DFT results

Task: estimate the HSE06 result for USbS (space group No. 129).
Answer: formation energy -1.49 eV per atom